formula & symmetry & case & method & result \\
\hline
ZrW4Mo5 & P4/mmm, no. 123 & - & r2SCAN+SOC & electronic density of states near the Fermi level (within about 0.2 eV) 0.502 states/eV per atom \\
Hf3Zn2In & - & (101) slab, ~12 Å slab cut parallel to {301} of the tetragonal parent structure, with Cu occupying the outermost Zn sites & HSEsol & electronic density of states near the Fermi level (within about 0.2 eV) 0.740 states/eV per atom \\
TiNbMo & P3m1 & - & DFT-PBEsol & electronic density of states near the Fermi level (within about 0.2 eV) 1.218 states/eV per atom; average Fermi velocity 3.218 10⁵ m/s; Hill-averaged shear modulus G_H 46.53 GPa; modulus of elasticity (Hill average) 128.8 GPa; elastic stiffness coefficient c11 239.8 GPa; elastic stiffness coefficient c12 172.3 GPa \\
GdAu2Si2 & I4/mmm, no. 139 & (1 0 0) surface plane, film thickness 8.5 Å & BEEF-vdW & electronic density of states near the Fermi level (within about 0.2 eV) 0.871 states/eV per atom; spin polarisation near the Fermi level -34.31 %; highest spin magnetic moment among all atomic sites 6.735 μ_B \\
SrPtCuAl5 & Imm2, no. 44 & (0 1 0) surface plane, film thickness 18.2 Å & BEEF-vdW & electronic density of states near the Fermi level (within about 0.2 eV) 0.309 states/eV per atom \\
MnNi5 & Cmmm, no. 65 & - & DFT-HSE06 & electronic density of states near the Fermi level (within about 0.2 eV) 0.285 states/eV per atom; spin polarisation near the Fermi level -17.00 %; highest spin magnetic moment among all atomic sites 3.849 μ_B \\
Ti2Au & I4/mmm, no. 139 & (0 0 1) surface plane, film thickness 5.6 Å & r2SCAN+rVV10 & electronic density of states near the Fermi level (within about 0.2 eV) 2.449 states/eV per atom \\
Sc2Se & - & (100) slab, roughly 7 Å in thickness, outermost Sc sites occupied by Lu & v2-sregTM & electronic density of states near the Fermi level (within about 0.2 eV) 0.968 states/eV per atom \\
Zr3NbAl2C2 & P3m1 & (11-20) surface, 8.1 Å film & DFT-PBEsol & electronic density of states near the Fermi level (within about 0.2 eV) 0.639 states/eV per atom \\
ordered W0.5Mo0.5Ge & P-6m2, no. 187 & (11-20) surface plane, film thickness 9.5 Å & DFT-HSE06 & electronic density of states near the Fermi level (within about 0.2 eV) 0.345 states/eV per atom \\
LaPdCuSn2 & P21/m, no. 11 & (0 1 0) surface plane, film thickness 13.4 Å & MGGAC & electronic density of states near the Fermi level (within about 0.2 eV) 0.528 states/eV per atom \\
Ti5Te & Cmmm, no. 65 & - & WC & electronic density of states near the Fermi level (within about 0.2 eV) 1.352 states/eV per atom \\